Crystal  Space group  System  Method  Remark  Result
β-phase ZrF4(100)  -  reaction Zr* + 4 F* + Hacnac(g) → Zr vacancy + ZrF3(acnac)(g) + HF(g) (acnac = 4-iminopent-2-en-2-olate) at a top Zr atom (originally bonded to 6 F), 1.54 nm² surface cell  r2SCAN+rVV10  this method missed its lab check on which materials etch  overall ΔE per removed atom 3.29 eV
OH-terminated m-HfO2(-111) (terminal OH: 2.3 nm⁻², bridging OH: 2.3 nm⁻²)  -  Cl atom (bonded to Hf of the surface; accepting an H bond from O) of reacted SiMeCl3 (split into CH3Cl2Si (on Hf and O) and Cl (on Hf)), adsorption density 0.76 nm⁻²  PBEsol ΔSCF on r2SCAN+rVV10 geometries  not checked against measurements; other products may be lower  core-level Cl 2p3/2 binding-energy shift (relative to Cl bonded to Si in gaseous SiMeCl3) -3.31 eV
oxidative attack of HO2⁻ on the Si–Si bond of the SiH2(SiH3)–SiH3 cluster model of Si in water  -  without extra explicit H₂O, c(etchant) = 1 mol/L, stepwise oxidation route  PBE0-D3(BJ)/SMD//B3LYP-D4  this method missed its lab check; no saddle was found, so a constrained structure stands in for it; with so few waters the separated reactants lie too high, so the etchant seems too reactive  relative Gibbs energy of TS1 (Si-O formation, 25 °C, separated reactants taken as zero) 31.1 kJ mol⁻¹
ferroelectric Pca21-phase HfO2 with uncompensated V_O (3.12% of O sites)  -  (001) film, -2% biaxial strain, Hf32O62 supercell, uniform switching with O crossing the cation planes via Pbcm  r2SCAN+rVV10  this method missed its lab check; real films switch at far lower fields  intrinsic coercive field from max. dE/dP along the path, forward switching 20.1 MV/cm; intrinsic E_c from the steepest slope of the path (backward) 20.1 MV/cm
amorphous Ga-Zn oxide (Ga:Zn = 1:1)  -  Zn atom (bonded to 4 O; 2.47 Å from the defect) at interstitial H (charge -1; as a hydroxyl; nearest metals Ga at 2.4 Å, Zn at 2.5 Å, Zn at 2.5 Å, Ga at 2.8 Å and Ga at 3.0 Å)  r2SCAN  not checked against measurements; a learned potential made the glass; metals trap two of the electrons; without the cell's charged background, about 0.2 eV higher per unit of positive charge; with the core hole its sign may differ  initial-state Zn 1s core-level binding energy shift relative to the Zn average in the defect-free film 0.13 eV; initial-state Zn 1s core-level shift (CLS) from the same atom's binding energy in the pristine structure -0.02 eV
an N vacancy with added F near the interface of Al2SiO5 on GaN(0001)  -  0.8 Å into the GaN from interface 2, the N face, (000-1), of GaN against Al2SiO5  HISS  one site in one model; includes a wider rearrangement of the stack; its depth differs with its charge; not checked against measurements  energy released on binding a free F atom, with the defect in charge state 0 both before and after 5.66 eV; energy gain on capture of a neutral F atom from vacuum (Fermi level at the GaN conduction-band minimum, positive if exothermic) 5.66 eV
C interstitial near the SiO2/4H-SiC(11-20) interface  -  1.3 Å into the amorphous SiO2 from interface 2, bonded to 1 C + 1 H + 1 O + 1 Si at charge +2, bonded to 1 O + 2 Si at charge -2  HISS  one site in one model; one charge is only metastable; includes a wider rearrangement of the stack; the same calculation in HSE06 missed its lab check  -1/-2 CTL referenced to the 4H-SiC VBM 4.30 eV
diamond-cubic germanium  -  Au_Ge, energetically preferred configuration in each charge state  r2SCAN  the spin is unsure  lowest principal value of the elastic dipole tensor for q = -1, E_F = E_VBM (positive = expansive) -5.9 eV; second-largest principal value of the elastic dipole tensor P_ij at q = -1 with the Fermi level at the valence band edge (positive sign for expansion) 5.8 eV; maximum principal elastic dipole, charge -1, E_F − E_VBM = 0 (positive for expansion) 5.8 eV
aqueous cleavage of the Si-O bond of SiF-O at a bridgehead of the cage Si(OSiH2O)3SiH (a cluster model of SiO2) by HF2⁻  -  explicit solvation by 3 further H2O, 1 mol dm⁻³ etchant, associative mechanism as an alternative to the lowest route found  ωB97M-V/C-PCM//B3LYP-D4  this method missed its lab check  Gibbs free energy barrier at 25 °C (largest rise from the reactants or any preceding minimum) 49.3 kJ mol⁻¹
Pd/Ti(0001) (single adatom, B step, triangular microfacet)  -  -  transition-state theory on r2SCAN+rVV10 with PBEsol's prefactor  this method missed its lab check on barriers; the prefactor is assumed, and may be tenfold off  single-path rate of adatom descent at the step via atomic exchange at 25 °C 6.5e+06 s⁻¹; single-path rate of adatom descent at the step via atomic exchange at 100 °C 8.4e+07 s⁻¹; single-path rate of adatom descent at the step via atomic exchange at 250 °C 1.6e+09 s⁻¹; single-path rate of adatom descent at the step via atomic exchange at 400 °C 7.9e+09 s⁻¹
bare GaN(10-10)  -  surface Ga atom (bonded to 3 N, and to F of the adsorbate; 0.1 Å below the adsorbate-free surface's top heavy atom; Ga-N 1.83 to 1.93 Å, Ga-adsorbate F 2.04 Å) beside intact adsorbed SiF4, coverage 1.01 per nm²  PBEsol ΔSCF on r2SCAN+rVV10 geometries  its lab check passed, but had no case like this; partly dissociated, with a bond stretched by over 18%  Ga 2p3/2 binding energy shift relative to the substrate peak 0.55 eV
rutile GeO2 (P42/mnm) with Sb/(Sb+Ge) = 6.25% (2.2×10²¹ cm⁻³)  -  neutral dopants on a regular lattice, r2SCAN cell of the dopant-free crystal, SOC off  TASK on r2SCAN geometries  not checked against measurements  penetration of the Fermi level into the rigid conduction band of the undoped host filled with as many electrons 1.492 eV; rigid-band DOS at E_F of the host at the same n-type carrier concentration 3e+21 per eV per cm³
monoclinic zirconia  P2_1/c, #14  C_O-Ca_Zr complex, energetically preferred configuration in each charge state  r2SCAN  not checked against measurements  defect relaxation volume in charge state +4 at E_F = E_VBM 16.5 Å3; defect relaxation volume in charge state +4 at E_F = E_CBM 17.0 Å3; slope of defect formation energy vs. (001) biaxial tensile strain, charge state +4, Fermi level at VBM -183 meV/%; slope of defect formation energy vs. tensile strain, uniaxial stress along [100], charge +4, Fermi level at the valence band edge -70 meV/%
F-43m GaP host with selenium incorporated at 3.12% of the phosphorus lattice positions (7.7×10²⁰ cm⁻³)  -  neutral dopants on a regular lattice, r2SCAN cell of the dopant-free crystal, SOC off  HSE06 on r2SCAN geometries  this method missed its lab check  calculated energy gap change of the dopant-free host with an equal number of excess electrons in a homogeneous neutralizing background -0.030 eV
beta-gallium oxide  C2/m, #12  Br_O, O site with 3 Ga ligands, mean bond length 1.91 Å, net spin moment 1 μB when the charge is +2 and 0 μB when it is +1  DD-r2SCAN  one charge is never the lowest (negative U); the host also self-traps holes; from an extrapolated curve; such barriers missed their lab check, and real ones can be far lower  classical hole trapping barrier from configuration-coordinate potential energy curves, defect charge +1 before capture 0.03 eV; Marcus hole-capture barrier, q = +1 0.03 eV
product complex of the vapor-phase ligand redistribution TaHF4 + SiH4 → TaH2F3 + SiH3F  -  S = 0  ωB97X-D3(BJ)  -  ΔS with respect to the free reactants at 298 K and 1 bar -126.9 J/(mol K); Hirshfeld fragment charge (first reactant) -0.13 e
Cu(iPr-amd) adsorbed on Al/Cu-terminated θ-CuAl2(101)  -  iPr-amd: N,N'-diisopropylacetamidinate  detailed balance with unit sticking on r2SCAN+rVV10//rev-vdW-DF2  the same calculation in rev-vdW-DF2 missed its lab check on binding energies  log10 of the desorption rate constant in s⁻¹ at 200 °C -33.5; log10 of the desorption rate constant in s⁻¹ at 300 °C -24.2; log10 of the desorption rate constant in s⁻¹ at 400 °C -17.7
gaseous SiCl3(hfac)⁺  -  doublet, cation of: trichloro(hexafluoroacetylacetonato)silane  ωB97X-D3(BJ)  -  zero-point energy 2.041 eV
thermal ALD of Ru on Ru(10-11) from RuCp2, then O3, then H2  -  doses: 10 Pa for 2 s then 100 Pa for 10 s then 100 Pa for 10 s, with 5 s purges  a mean-field microkinetic model on optB88-vdW//rev-vdW-DF2 (worse than guessing on published processes)  this model missed its lab check; the model has no sink for the precursor's carbon, so any that stays limits growth; the window has gaps  onset temperature of the ALD window in a scan from 50 to 400 °C 175 °C
zirconium  P6_3/mmc, #194  dissolved Ir  PBEsol on r2SCAN geometries  the same calculation in r2SCAN missed its lab check on differences between solutes  activation energy for vacancy-mediated diffusion at equilibrium, referenced to the most stable site 2.94 eV
4H-silicon carbide  -  Ca_C, 4H structure, off-center Ca_C(h) with charge +2, phonon scattering by carriers excluded, direction-averaged  PBEsol (partly with r2SCAN force constants) + T-matrix and Boltzmann transport  the same calculation in r2SCAN missed its lab check on dopants that give free carriers; the defect's scattering is probably a little low; may not be converged in the phonon mesh; rough, as its electronic state depends on the k-points  concentration of defects at which the phonon thermal conductivity at 300 K falls by 10% 1.4e+18 cm⁻³; concentration of defects at which the phonon thermal conductivity at 300 K falls by 50% 2.8e+19 cm⁻³
PtAl2  Fm-3m  Na on Al's site, rich limits set by the pure elements or spontaneous vacancies, ignoring other compounds  optB86b-vdW on r2SCAN geometries  not checked against measurements  heat of solution of bulk sodium at the Pt-rich limit 0.51 eV; heat of solution of bulk sodium at the Al-rich limit 1.84 eV
zinc-blende CdTe  F-43m  F on Te's site, charge -1, C2v symmetry  RPBE at r2SCAN's lattice  -  F–Cd separation averaged over 2 neighbours of the defect's fluorine atom (64-site supercell, single-k-point sampling) 2.263 angstrom
entrance-channel complex of the gas-phase MoOCl4 + PH3 → MoO(PH2)Cl3 + HCl protolysis  -  S = 0  PBE0-D3(BJ)//ωB97X-D3(BJ)  not checked against measurements  relative enthalpy at 298 K (vs. separated reactants) -40.6 kJ mol⁻¹
bare TiN(100) surface  -  F atom (bonded to C, and to Ti of the surface; one of 2 alike) of intact adsorbed CF2, adsorption density 0.86 nm⁻²  r2SCAN on r2SCAN+rVV10 geometries  -  initial-state Bader charge of F (no core hole) -0.68 e; net Bader charge of the core-ionized fluorine atom, core-hole charge included -0.01 e; screening electrons gained by the adsorbate with the core hole (Bader count, which overstates charge transfer) 0.56
decomposition of surface-bound H2O to surface-bound OH and H on Mo(321) with 7.2 coadsorbed Br atoms per nm²  -  surface cell area 1.11 nm²  harmonic transition-state theory on optB88-vdW//rev-vdW-DF2  the same calculation in rev-vdW-DF2 missed its lab check on clean surfaces' barriers  log10 of the forward rate constant in s⁻¹ at 200 °C 8.3; log10 of the forward rate constant in s⁻¹ at 300 °C 9.1; log10 of the forward rate constant in s⁻¹ at 400 °C 9.6; log10 of the backward rate constant in site⁻¹ s⁻¹ at 300 °C and unit coverages -1.8
α-quartz SiO2(10-10) with 7.6 vicinal silanols per nm², after replacing 5.3 OH per nm² by F  -  1.31 nm² cell  HSE06//r2SCAN+rVV10  -  ΔE_vac vs. the unmodified surface (referenced to the potential deep in the slab) 0.47 eV
amorphous In-Ga-Zn oxide (In:Ga:Zn = 2:3:1)  -  Ga atom (bonded to 4 O at 1.81 to 1.89 Å) (the highest in coupling of 3 such), defect-free, quenched sample 4  LAK on r2SCAN geometries  such values missed their lab check; a learned potential made the glass  ⁷¹Ga quadrupolar coupling constant C_Q -13.1 MHz
SiO2 on silicon(001) strained 1.5% in biaxial tension  -  Si vacancy (charge +1; spin moment 1 μB; 7.6 Å into the Si from the interface; nearest its centre are Si at 2.0 Å, Si at 2.1 Å and Si at 2.5 Å) in a stack  PBEsol on HSE06 geometries  atoms' shifts narrowly missed their lab check; one small model of the interface  defect-induced initial-state Si 2p binding-energy shift averaged over 3 atoms 3.8 Å from the defect center (lower-valued of 2 site types at that distance) 0.24 eV; initial-state contribution to the defect-induced Si 2p binding-energy shift ΔE_B of an individual atom 3.8 Å from the defect center (algebraically higher of 2 distinct shifts at that distance) 0.36 eV; initial-state Si 2p chemical shift caused by the defect, mean over 2 atoms at d = 3.9 Å from the defect's centre, the 3rd highest of 3 groups there 0.13 eV; defect-caused initial-state shift of the Si 2p binding energy averaged over the 2 atoms 3.9 Å from the defect's center that form the 2nd highest-valued of 3 sorts there 0.23 eV; change in Si 2p binding energy on introducing the defect (initial-state model, single-atom value, highest among 3 kinds of site 3.9 Å from the defect centre) 0.36 eV; initial-state Si 2p binding energy shift due to the defect, for a single atom 4.1 Å from the defect centre 0.33 eV
Si–O bond cleavage in Si(OH)F2-OSi(OH)3 (SiO2 cluster model) by two HF molecules in aqueous solution  -  3 additional explicit water molecules, 1 M preassociated etchant, associative pathway  ωB97M-V/C-PCM//B3LYP-D4  this method missed its lab check; the change with temperature is unreliable  log10 of the per-bond transition state theory rate in s⁻¹ at 80 °C with 1 M preformed etchant complex 5.0
wurtzite ZnO with Sc on 12.5% of the cation sites and compensating vacancies on 6.25% of the cation sites  -  stress-free, one quasi-random Zn39Sc6O48 cell, lowest unconstrained path found for polarization reversal in 48 formula units  HSE06 on r2SCAN+rVV10 geometries  not checked against measurements  polarization switching barrier 42.6 meV per formula unit
gas-phase dissociation Co(acac)(CO)⁺ → Co(CO) + acac⁺ (rearranged)  -  acac: acetylacetonato  ωB97M-V//ωB97X-D3(BJ)  not checked against measurements; spin-contaminated  E_diss at 0 K 5.84 eV